First-principles data

Formula, Case, Functional, Remark, Result
O2 on Rh(111) with 1.3 hfac nm⁻² preadsorbed, "1.57 nm² cell, hfac: hexafluoroacetylacetonate", RPBE//rev-vdW-DF2, the same calculation in rev-vdW-DF2 missed its lab check on clean surfaces, "adsorption energy, with more negative values meaning stronger binding -0.87 eV"
Ti(N(CH3)2)2Cl2 adsorbed on Si-terminated C54-TiSi2(111) precovered with 13.9 H per nm², supercell area of 1.36 nm², r2SCAN+rVV10//rev-vdW-DF2, the same calculation in rev-vdW-DF2 missed its lab check on clean surfaces; the surface itself rearranges; may include a further rebuilding of the surface, "adsorption energy, with more negative values meaning stronger binding -0.69 eV"
RuCl4 adsorbed on Ru/Si-terminated CsCl-type RuSi(110) precovered with 6.2 Cl per nm², 0.97 nm² cell, optB88-vdW//rev-vdW-DF2, "the same calculation in rev-vdW-DF2 missed its lab check on clean surfaces; the surface itself rearranges; the layer rearranges into a higher form than its reference, and a lower one may exist; an adsorbed state may be short-lived; the search may have missed a lower arrangement of the layer", "adsorption energy, with more negative values meaning stronger binding -2.24 eV; ΔΔE_ads vs. clean surface (positive = weaker binding) 2.03 eV"
MoCl4 on the (321) surface of molybdenum precovered with 7.2 CO species per nm², supercell area of 1.11 nm², r2SCAN+rVV10//rev-vdW-DF2, "the same calculation in rev-vdW-DF2 missed its lab check on clean surfaces; the layer rearranges into a higher form than its reference, and a lower one may exist", "adsorption energy, with more negative values meaning stronger binding -3.80 eV"
ring fragment cyclo[CH(SiH3)CHCHCHCH] adsorbed on the Si-terminated Mo5Si3(110) facet, -, RPBE//rev-vdW-DF2, "the same calculation in rev-vdW-DF2 missed its lab check; some starts fell apart, so it may be short-lived", "adsorption energy, with more negative values meaning stronger binding -0.39 eV; formation energy (gas-phase references: SiH4, CH4, H2) 6.28 eV"
"GaMe3 adsorbed on fluorinated MgO(111), with 13.1 bridging F per nm²", "coverage 1.09 per nm², intact", HSE06-D3//r2SCAN+rVV10, not checked against measurements, Ead (negative values indicate attraction to the surface) -0.60 eV
"acetic acid adsorbed on hydroxylated monoclinic ZrO2(-111), with 2.3 terminal OH, 2.3 bridging OH and 2.3 H2O per nm²", "adsorbed without dissociation, 0.75/nm²", RPBE-D3//r2SCAN+rVV10, "not checked against measurements; at best metastable, as a reacted form is lower in r2SCAN+rVV10", Ead (negative values indicate attraction to the surface) -1.11 eV
pyridine adsorbed on clean NiO(100), "adsorbed without dissociation, 0.73/nm²", RPBE-D3//r2SCAN+rVV10, not checked against measurements; no Hubbard U, Ead (negative values indicate attraction to the surface) -1.15 eV
HI adsorbed on Ru(0001) precovered with 1.3 dmpd per nm², "1.59 nm² cell, dmpd: 2,4-dimethylpentadienyl", r2SCAN+rVV10//rev-vdW-DF2, the same calculation in rev-vdW-DF2 missed its lab check on clean surfaces; an adsorbed state may be short-lived, "adsorption energy, with more negative values meaning stronger binding -0.92 eV"
N2H4 on 1 ML Cl-capped Si(111) (one Cl atop each top Si), "adsorbed without dissociation, 0.87/nm²", r2SCAN+rVV10, not checked against measurements, Ead (negative values indicate attraction to the surface) -0.22 eV
SiH3Cl adsorbed on silicon-terminated CoSi2(111) with a precoverage of 3.4 ethylcyclopentadienyl per nm², supercell area of 1.49 nm², r2SCAN+rVV10//rev-vdW-DF2, the same calculation in rev-vdW-DF2 missed its lab check on clean surfaces; the layer has a lower arrangement that the search missed, "adsorption energy, with more negative values meaning stronger binding -0.35 eV"
Al(CH3)2Cl adsorbed on Al-terminated RuAl(100) precovered with 1.9 dmbd per nm², "1.61 nm² cell, dmbd: 2,3-dimethylbutadiene", r2SCAN+rVV10//rev-vdW-DF2, the same calculation in rev-vdW-DF2 missed its lab check on clean surfaces, "adsorption energy, with more negative values meaning stronger binding -1.81 eV"
SiH3Cl on Ni-terminated δ-Ni2Si(100) (b < a < c setting) with 5.7 Cl nm⁻² preadsorbed, supercell area of 1.05 nm², r2SCAN+rVV10//rev-vdW-DF2, "the same calculation in rev-vdW-DF2 missed its lab check on clean surfaces; the layer rearranges into a higher form than its reference, and a lower one may exist", "adsorption energy, with more negative values meaning stronger binding -1.74 eV"
"atomic I on tetragonal-phase MoSi2(112), Si termination, precovered by 4.0 N(CH3)2 groups per nm²", supercell area of 1.24 nm², r2SCAN+rVV10//rev-vdW-DF2, the same calculation in rev-vdW-DF2 missed its lab check on clean surfaces, "adsorption energy, with more negative values meaning stronger binding -2.52 eV; ΔΔE_ads vs. clean surface (positive = weaker binding) 0.27 eV"
SiCl2 adsorbed on Si-terminated Mo3Si(110) precovered with 14.8 F per nm², 1.35 nm² cell, r2SCAN+rVV10//rev-vdW-DF2, the same calculation in rev-vdW-DF2 missed its lab check on clean surfaces; the surface itself rearranges; the layer rearranges into a lower form than its reference; the layer has a lower arrangement that the search missed; may include a further rebuilding of the surface, "adsorption energy, with more negative values meaning stronger binding -1.96 eV"
Al(CH3)3 adsorbed at Al/Ni-terminated NiAl(110) with 3.0 nm⁻² of pre-adsorbed Me-amd, "1.64 nm² cell, Me-amd: N,N'-dimethylacetamidinate", r2SCAN+rVV10//rev-vdW-DF2, the same calculation in rev-vdW-DF2 missed its lab check on clean surfaces, "adsorption energy, with more negative values meaning stronger binding -0.51 eV"
IrCp(CO)2 adsorbed on Ir(211) precovered with 1.6 (Cp) per nm², supercell area of 1.82 nm², rev-vdW-DF2, this method missed its lab check on clean surfaces, "adsorption energy, with more negative values meaning stronger binding -4.60 eV"
CF4 on an initially clean (10-10) surface of AlN, "adsorbed without dissociation, 1.08/nm²", rev-vdW-DF2//r2SCAN+rVV10, not checked against measurements, Ead (negative values indicate attraction to the surface) -0.24 eV
SiH3CH3 adsorbed at Ni/Si-terminated NiSi(111) with 1.9 nm⁻² of pre-adsorbed Me-amd, "1.54 nm² cell, Me-amd: N,N'-dimethylacetamidinate", optB88-vdW//rev-vdW-DF2, the same calculation in rev-vdW-DF2 missed its lab check on clean surfaces, "adsorption energy, with more negative values meaning stronger binding -0.50 eV"
ZnEt2 adsorbed on bare rutile GeO2(110), "adsorbed without dissociation, 0.93/nm²", r2SCAN+rVV10, "not checked against measurements; depends on the slab's thickness; at best metastable, as a reacted form is lower in r2SCAN+rVV10", Ead (negative values indicate attraction to the surface) -1.20 eV
"Hf(NEtMe)4 adsorbed on GaN(0001), with NH2 on three in four of the top Ga atoms and NH3 on the rest", "adsorbed without dissociation, 0.95/nm²", RPBE-D3//r2SCAN+rVV10, not checked against measurements; the slab has an unscreened polarization field, Ead (negative values indicate attraction to the surface) -0.90 eV
ZrCl4 on NH2-functionalized α-cristobalite SiO2(101) (4.9 NH2 per nm²), "adsorbed without dissociation, 0.61/nm²", rev-vdW-DF2//r2SCAN+rVV10, "not checked against measurements; the surface is metastable, as it has a lower form", Ead (negative values indicate attraction to the surface) -1.42 eV
"RuCp2 adsorbed on hydroxylated α-Al2O3(1-102), with 4.1 terminal OH and 4.1 bridging OH per nm²", "adsorbed without dissociation, 0.82/nm²", r2SCAN+rVV10, not checked against measurements, Ead (negative values indicate attraction to the surface) -0.81 eV
"W(NtBu)2(NMe2)2 adsorbed on bare Si0.5Ge0.5(100), with buckled dimers (p(2×2))", "adsorbed without dissociation, 0.41/nm²", HSE06-D3//r2SCAN+rVV10, "the same calculation in r2SCAN+rVV10 missed its lab check; partly dissociated, with a bond stretched by over 18%; one random arrangement of the alloy", Ead (negative values indicate attraction to the surface) -3.43 eV